| Crystal | Symmetry | Case | Method | Result |
|---|---|---|---|---|
| tetragonal Sr₃BaSb₂O | I4mm, no. 107 | - | PBEsol | volume per atom 30.9 Å3/atom |
| SnSbTe3 | P21/m | P substituting for Sb, 1 in 8 | HSE06 | density of states N(E) averaged over approximately EF ± 0.4 eV 0.345 states/eV per atom |